Computed values

Q: What does AM05 give for the (010) surface of Zr5CN4 (Immm) (9.1 Å film) (remark: doubtful: it includes the strain energy of another functional's geometry)?
A: The surface energy is 1.65 J/m².

Q: What does MACE-MPA-0 (machine-learned potential) give for a neutral Mo interstitial in HfMoN2 (P-6m2) (32-atom cell, from the pure elements)?
A: The formation energy is 1.78 eV.

Task: estimate the optPBE-vdW result for a (10-10) film of Zr3Ir2PdAl3 (about 12 Å thick (on the ordered crystal's own axes), with Ti for the outermost Zr).
Answer: density of states within about 0.2 eV of the Fermi level 0.678 states/eV per atom

Task: estimate the r2SCAN+D3(BJ) result for the (010) Sc$_{4}$CN surface (No. 12) (6.5 Å film).
Answer: calculated band gap 0.00 eV

Q: What does r²SCAN give for the (010) facet of hafnium zirconium cobalt silicide HfZrCoSi$_{2}$ (No. 12) (7.7 Å film)?
A: The density of states within about 0.2 eV of the Fermi level is 0.836 states/eV per atom.

Q: What does r2SCAN+rVV10 give for the (101) surface of CaY2Zn2 (P4/mbm) (11.8 Å film)?
A: The density of states within about 0.2 eV of the Fermi level is 1.083 states/eV per atom.

Q: What does PBEsol give for an Au-for-Co substitution in Fe$_{7}$Co intermetallic (No. 69) (1 in 4) (remark: doubtful)?
A: The lattice constant a is 4.865 Å, the lattice constant b is 7.022 Å, the lattice constant c is 9.744 Å, the mean distance from the doped site to its 12 nearest neighbours is 2.543 Å and the change in volume per atom is 2.799 %.

Task: estimate the r²SCAN result for the (10$\bar{1}$0) facet of PtCu$_{2}$ intermetallic (No. 164) (11.6 Å film).
Answer: work function 4.97 eV

Task: estimate the rVV10 result for Zr$_{3}$SeTe$_{5}$ (No. 156).
Answer: lattice constant a 3.984 Å and lattice constant c 19.95 Å

Task: estimate the r²SCAN result for Ge substituting for Ga in InMn2GaO6 (R3) (1 in 4).
Answer: lattice constant a 5.133 Å, lattice constant c 14.05 Å, mean distance from the doped site to its 6 nearest neighbours 1.924 Å and change in volume per atom 0.487 %

Q: What does MACE-MPA-0 (machine-learned potential) give for Ni$_{3}$AlZn$_{2}$Ga intermetallic (No. 12)?
A: The shear modulus (Hill average) is 49.23 GPa, the Young's modulus (Hill average) is 130.7 GPa, the highest zone-centre vibration of the computed cell is 322.5 cm⁻¹, the energy of mixing from Ni3Zn3Ga and Ni3Al3Ga in the R-3m structure is -2.058 meV/atom, the Poisson's ratio (Hill average) is 0.327 and the longitudinal speed of sound in a polycrystal is 5.196 km/s.

Task: estimate the MS1 result for the (100) surface of Na2MgSnSe4 (I-4) (17.2 Å film).
Answer: electron affinity 3.94 eV

Q: What does r²SCAN give for a Cs-for-Ba substitution in barium iridium germanide BaIrGe (No. 198) (1 in 8)?
A: The lattice constant a is 6.776 Å, the mean distance from the doped site to its 11 nearest neighbours is 3.606 Å and the change in volume per atom is 0.774 %.

Q: What does r²SCAN give for Sc$_{3}$As$_{2}$S (No. 15)?
A: The calculated band gap is 0.00 eV.

Task: estimate the r2SCAN+D3(BJ) result for a 2D sheet of zirconium tantalum sulfide Zr$_{3}$TaS$_{8}$ (No. 166) (1 layer).
Answer: mean distance to the nearest neighbour 2.508 Å, height between the outermost atoms 2.972 Å and lattice constant a 7.187 Å

Task: estimate the BLYP result for a neutral missing C atom (next to 3 Mo and 3 Nb) in tantalum niobium molybdenum carbide TaNbMo$_{2}$C$_{2}$ (No. 156) (24-atom cell, from the pure elements) (remark: doubtful: it includes the strain energy of another functional's geometry).
Answer: formation energy 2.01 eV

Q: What does HISS give for a slab cut parallel to the (010) plane of rubidium silver chloride RbAg$_{2}$Cl$_{3}$ (about 8 Å thick (on the ordered crystal's own axes), with Na for the outermost Ag)?
A: The calculated band gap is 5.15 eV.

Task: estimate the HSE06 result for the (001) facet of zirconium chromium boride ZrCrB (No. 129) (13.4 Å film) (remark: doubtful: it includes the strain energy of another functional's geometry).
Answer: surface energy 1.82 J/m²

Q: What does PBEsol give for Cu2AgTaSSe3 (Cm)?
A: The mean electron effective mass is 1.00 electron masses.

Q: What does SevenNet-l3i5 (machine-learned potential) give for K2PdF3Br (Amm2)?
A: The shear modulus (Hill average) is 7.86 GPa, the Young's modulus (Hill average) is 20.38 GPa, the Poisson's ratio (Hill average) is 0.296, the longitudinal speed of sound in a polycrystal is 2.766 km/s, the transverse speed of sound in a polycrystal is 1.490 km/s and the elastic Debye temperature is 178.0 K.

Q: What does GAM give for Al$_{2}$NiFeIr$_{2}$Zr$_{2}$ (No. 115) (remark: doubtful)?
A: The volume is 15.4 Å³ per atom.

Q: What does r²SCAN give for a Ge-for-Bi substitution (8-fold site) in BaCaZnBi$_{2}$ intermetallic (No. 36) (1 in 12)?
A: The substitution energy is 0.91 eV.

Task: estimate the HSE06+D3 result for a sheet of LaOAt (P4/nmm) (1 layer).
Answer: cleavage energy 0.19 J/m²

Q: What does r2SCAN+D3(BJ)-ATM give for As substituting for O (3-fold site) in ScIn2AlO6 (C2/m) (1 in 24)?
A: The calculated widest gap near the Fermi level is 0.845 eV and the calculated gap between filled and empty levels is 0.845 eV.

Task: estimate the TM result for ScAl2Si (P4/mmm).
Answer: density of states within about 0.4 eV of the Fermi level 0.400 states/eV per atom

Q: What does PET-OMat-S (machine-learned potential) give for Ta$_{3}$W$_{2}$Mo$_{3}$ intermetallic (No. 71)?
A: The lowest optical phonon at the zone centre (negative if imaginary) is 87.30 cm⁻¹.

Task: estimate the r²SCAN result for a slab cut parallel to the (001) plane of Ti$_{3}$In intermetallic (about 10 Å thick ({10-10} on the underlying hexagonal axes), with Tl for the outermost In).
Answer: work function 4.07 eV

Task: estimate the r2SCAN+SOC result for a neutral missing Ta atom (site 2 of 2) in tantalum tungsten titanium carbide Ta$_{3}$WTi$_{2}$C$_{6}$ (No. 2) (24-atom cell, from the pure elements) (remark: doubtful: it includes the strain energy of another functional's geometry).
Answer: formation energy 4.35 eV

Task: estimate the LAK result for SnZnSiO$_{5}$ (No. 15).
Answer: mean electron effective mass 0.35 electron masses

Task: estimate the PBEsol result for a neutral Mo-on-Fe antisite in Hf$_{2}$MoFe$_{3}$ intermetallic (No. 166) (24-atom cell) (remark: not the ground state).
Answer: density of states within about 0.4 eV of the Fermi level 1.042 states/eV per atom, spin polarisation near the Fermi level -13.27 %, net spin moment of the cell 6.469 μB and largest spin moment on one atom 0.866 μB

Task: estimate the r²SCAN result for a neutral Y-on-Al antisite in Y$_{2}$PtAl intermetallic (No. 123) (32-atom cell).
Answer: density of states within about 0.4 eV of the Fermi level 0.563 states/eV per atom

Q: What does HSE06 give for the (100) facet of strontium tin antimonide Sr$_{2}$SnSb$_{2}$ (No. 127) (4.1 Å film)?
A: The work function is 3.86 eV.